Within HSE06, AgCdPS4 in I-4 is found to have a CBM effective mass of 0.28 mₑ.
Within MS2, InGaCdO4 (indium gallium cadmium oxide) in R3m (in the InGaZnO4 lattice) is found to have a CBM effective mass of 0.21 mₑ.
Within HSE12, MgZn4S3Se2 in R3m is found to have a CBM effective mass of 0.19 mₑ.
Sc3IrO6 (scandium iridium oxide) in R-3 (under biaxial strain of +1% in the (0001) plane) was studied in PBEsol (remark: doubtful), where its CBM effective mass equals 2.53 mₑ.
Ge2ZrSnO6 in P4/mmm was studied in LDA, where its CBM effective mass equals 0.28 mₑ.
Within TASK, P4SeO7 in P-1 (P = 6 GPa) is found to have a CBM effective mass of 0.77 mₑ.
CH6F6N3Sb in R-3m was studied in LDA, where its CBM effective mass equals 1.04 mₑ.
C16H10ZnN4O2 in P-1 (P = 3 GPa) was studied in PBEsol+D3(BJ) (remark: doubtful), where its CBM effective mass equals 5.69 mₑ.
Experimentally, unstrained ZnTe (cubic (Td), F-43m) has an electron mass of 0.12 m_e (single crystal). Within PBEsol+D3(BJ), zinc telluride (ZnTe) ([110]–[001] shear strain: +1.2%) is found to have a CBM effective mass of 0.09 mₑ.
Within LDA, CH7N7O4 in Pc (remark: doubtful) is found to have a CBM effective mass of 7.10 mₑ.
Li2SnGeO4 in Cm was studied in PBEsol, where its CBM effective mass equals 0.63 mₑ.
OCl2 in I41/amd (P = 1 GPa) was studied in vdW-DF2, where its CBM effective mass equals 0.43 mₑ.
Ba3Ti2O7 (barium titanium oxide) in Imm2 (under biaxial strain of -3% in the (010) plane) was studied in r2SCAN (remark: doubtful: two programs disagree under PBEsol), where its CBM effective mass equals 0.64 mₑ.
C5H4N2O3S2 in P-1 (ε_biax = -3.6% in the (001) plane, all other strains zero) was studied in HSE06+D3(BJ), where its CBM effective mass equals 2.07 mₑ.
Within PBEsol, beryllium diphosphide (BeP2) in P21/c (under biaxial strain of +1% in the (010) plane) (remark: doubtful) is found to have a CBM effective mass of 0.47 mₑ.
RbTlSc2S4 (rubidium thallium scandium sulfide) in P-6m2 was studied in PBEsol, where its CBM effective mass equals 0.78 mₑ.
Sn4H8N2S2 in C2/c was studied in r2SCAN+rVV10+SOC, where its CBM effective mass equals 0.67 mₑ.
Within PBEsol, alpha-CsPbI3 in Pm-3m is found to have a CBM effective mass of 0.15 mₑ.
Within PBEsol, M'-LuTaO4 in P2/c (+2% biaxial strain in the (100) plane) is found to have a CBM effective mass of 1.93 mₑ.
YLuCd2P2O2 in P2/m was studied in r2SCAN, where its CBM effective mass equals 0.33 mₑ.
hexagonal zinc metatitanate (under biaxial strain of +3% in the (0001) plane) was studied in HSE06, where its CBM effective mass equals 2.75 mₑ.
Within HSE06, YIn3AlN5 (yttrium indium aluminum nitride) in Imm2 (in the ScIn3AlN5 lattice) is found to have a CBM effective mass of 0.17 mₑ.
Within PBEsol, MgHgZnTe3 (magnesium mercury zinc telluride) in Imm2 ([010]–[001] shear strain: +3.6%) is found to have a CBM effective mass of 0.07 mₑ.
CuIn4AlTe8 (copper indium aluminum telluride) in P-42m was studied in r2SCAN (remark: doubtful), where its CBM effective mass equals 0.13 mₑ.